DFT results

Calculations on VFeP2O8 (P21/m) with r²SCAN yield a largest single-site spin moment (m_max) of 4.140 Bohr magnetons.